Q: What does HSE06 on r2SCAN geometries give for an In atom (bonded to 6 O at 2.10 to 2.27 Å) in a-InGaO (In:Ga = 3:1) (pristine, quenched model 7) (remark: such values missed their lab check, which had only other elements; a learned potential made the glass; the sign means little, as η is near 1)?
A: The quadrupole coupling C_Q of ¹¹⁵In is -178 MHz.

Task: estimate the LAK on r2SCAN geometries result for an In atom (bonded to 6 O; to 7 O without the defect; 2.39 Å from the defect) at an O vacancy holding one H (charge +1; as H on metal; the missing O was bonded to 4 In; nearest metals In at 2.0 Å, In at 2.4 Å, In at 2.5 Å, In at 2.6 Å and In at 3.4 Å) in amorphous In₂O₃ (remark: such values missed their lab check, which had only other elements; a learned potential made the glass).
Answer: quadrupole coupling C_Q of ¹¹⁵In 168 MHz

Q: What does rev-vdW-DF2 give for the band of the wag of NH2 bonded to Al (one mode per cell) at the reacting site after the step N-H* + Hf(NMe2)4 → N-Hf(NMe2)3* + HNMe2 on AlN(101̄0) surface with each top-layer Al capped by one NH₂ and each top-layer N by one H (computational cell 0.9 nm² in area) (remark: not checked against measurements; the product may have lower forms; less sure, as it couples to atoms that were held)?
A: The infrared intensity (per cell, field normal to the surface) is 1.4 km/mol.

Task: estimate the RPBE//r2SCAN+rVV10 result for the reaction H(g) → H(surface) on initially bare β-Si3N4(10-10), after adsorbing 3.0 H per nm² (1.32 nm² cell) (remark: not checked against measurements; a rebuilt layer, which a real surface needn't reach).
Answer: mean reaction energy (from zero up to this coverage) -3.77 eV

Q: What does HSE06 on r2SCAN geometries give for an extra Ag atom in organosilicate glass (SiCOH) with one methyl group to each Si (charge +2, Fermi level at mid-gap, mean over cells' lowest sites) (remark: not checked against measurements; the glass is a bond-switching model; an electronic state is unsure; this method may prefer other sites)?
A: The solution energy (against a free Ag atom) is 3.97 eV.

Task: estimate the r2SCAN ΔSCF on r2SCAN+rVV10 geometries result for a Hf atom (bonded to 4 Cl, and to 2 N of the surface) of intact adsorbed HfCl4 on amorphous Si2N2O with 1.7 NH2, 3.4 OH and 3.4 NH per nm² (coverage 0.85 per nm²) (remark: not checked against measurements; one small patch, and a learned potential made the glass; the surface is metastable, as it has a lower form; less sure for a transition metal in a compound).
Answer: core-level Hf 4f7/2 binding-energy shift (relative to Hf bonded to 4 Cl in gaseous HfCl4) -2.01 eV, initial-state part of the Hf 4f7/2 shift (relative to Hf bonded to 4 Cl in gaseous HfCl4) -1.04 eV and final-state (screening) part of the Hf 4f7/2 shift (relative to Hf bonded to 4 Cl in gaseous HfCl4) -0.97 eV

Q: What does DFT-r2SCAN give for an In atom (bonded to 5 O; 3.27 Å from the defect) at interstitial H (charge +1; as a hydroxyl; nearest metals In at 2.5 Å, Zn at 2.5 Å, Zn at 2.5 Å, Ga at 2.8 Å and Zn at 3.1 Å) in amorphous InGaZnO₄ (remark: not checked against measurements; a learned potential made the glass; without the cell's charged background, about 0.2 eV higher per unit of positive charge; with the core hole its sign may differ)?
A: The initial-state In 1s binding-energy shift (relative to its element's mean in the defect-free film) is -0.32 eV and the initial-state In 1s binding-energy shift (relative to the same atom without the defect) is 0.09 eV.

Q: What does PBEsol ΔSCF on r2SCAN+rVV10 geometries give for a C atom (in C6MoO5; bonded to O and Mo; one of 5 alike) of reacted Mo(CO)6 (split into C6MoO5 (on Al) and O (on Al)) on clean Al(111) surface (adsorption density 0.91 nm⁻²) (remark: not checked against measurements; other products may be lower)?
A: The core-level C 1s binding-energy shift (relative to C bonded to O and Mo in gaseous hexacarbonylmolybdenum, after adding the adsorbate-free surface's work function) is -3.14 eV.

Q: What does ωB97M-V/SMD//B3LYP-D4 give for Si-H cleavage, Si(GeH₃)₃-H cluster for SiGe, HF with H₃O⁺, aqueous (3 additional explicit water molecules, 1 M preassociated etchant, direct pathway without adduct formation) (remark: this method missed its lab check)?
A: The electronic energy of the reactant complex relative to the separated reactants is -25.5 kJ/mol, the electronic energy of the transition state relative to the separated reactants (Si-F forms, Si-H breaks and 3 H transfers) is 52.8 kJ/mol and the electronic energy of the product complex relative to the separated reactants is -68.7 kJ/mol.

Task: estimate the r2SCAN on r2SCAN+rVV10 geometries result for 2H-MoTe₂ (P63/mmc) substitutionally doped with fluorine to 5.4×10²⁰ cm⁻³ (2.08% of the tellurium sites) (bulk vdW solid, neutral dopant array, undoped-host lattice parameters from r2SCAN+rVV10, site point group m, SOC off) (remark: not checked against measurements; another form is close in energy, and other methods may prefer it).
Answer: dopant scattering potential for electrons (rms matrix element times cell volume, between states 0.59 Å⁻¹ apart and 0.02 eV from the band edge) 5 eV Å³

Q: What does DFT-r2SCAN give for a carbon–carbon defect pair (Cᵢ–Cᵢ) in 4H-SiC (4H polytype, charge +1, Cs symmetry, local vibrational mode: the 4th highest of 4, mostly of atoms other than the defect's C and C, in a phonon gap) (remark: its lab check passed, but had no case like this)?
A: The harmonic wavenumber is 688 cm-1, the harmonic wavenumber (¹³C in place of ¹²C at both of the defect's C) is 686 cm-1 and the harmonic wavenumber (¹³C in place of ¹²C at a C 1.43 Å from the defect's C) is 677 cm-1.

Task: estimate the HSE06 on r2SCAN geometries result for Ge-substituted AlP (F-43m, 3.12% Ge occupancy on the P site, 7.6×10²⁰ cm⁻³) (ordered neutral dopants, r2SCAN lattice parameters of the pristine host, site symmetry -43m, spin-orbit coupling neglected) (remark: not checked against measurements; another form is close in energy, and other methods may prefer it; its carriers are neither clearly free nor bound; the valence band edge is ill-defined).
Answer: calculated mean energy of the second-lowest minority-spin impurity band in the gap (above the valence band edge) 0.45 eV, calculated bottom of the second-lowest minority-spin impurity band in the gap (above the valence band edge) 0.28 eV, calculated top of the second-lowest minority-spin impurity band in the gap (above the valence band edge) 0.53 eV, filling of the second-lowest minority-spin impurity band in the gap 50 %, share on Ge of the second-lowest minority-spin impurity band in the gap 30 % and share on Ge's neighbors of the second-lowest minority-spin impurity band in the gap 16 %

Task: estimate the DFT-r2SCAN result for a sodium-for-scandium substitution in cubic scandia (Ia3̄) (Wyckoff 8a site, 6-fold coordinated by O, mean neighbour distance 2.12 Å).
Answer: Bader charge of the Na atom (defect charge +2) 0.86 e, Bader charge of the Na atom (defect charge 0) 0.87 e and Bader charge of the Na atom (defect charge -2) 0.86 e

Task: estimate the RPBE result for vacant O site near the boundary between Al₂SiO₅ and GaN(0001) (2.4 Å into the amorphous Al2SiO5 from interface 1, the Ga face, (0001), of GaN against Al2SiO5, total charge 0, reaction: Si-Si + H2 → Si-H + H-Si) (remark: one path at one site in one model; not checked against measurements).
Answer: energy of the transition state relative to the neutral site alone and H2 in the gas 2.10 eV and energy of the final state relative to the neutral site alone and H2 in the gas -0.04 eV

Task: estimate the HSE06+D3(BJ) result for a vacant oxygen site near the boundary between (001)-oriented SnO and its amorphous Al₂O₃ overlayer (within a-Al₂O₃, 1.5 Å beyond interface 2, first shell of 3 Al) (remark: one site in one model; a lower structure may be missing; this method missed its lab check).
Answer: effective correlation energy U (charge +1) -0.14 eV

Q: What does r2SCAN-D4//ωB97X-D3(BJ) give for the gas-phase dissociative electron attachment e⁻ + Hf(OMe)4(NMe3) → Hf(OMe)3(NMe3)⁻ + OCH3 (remark: not checked against measurements)?
A: The thermochemical threshold energy at 0 K is 5.09 eV.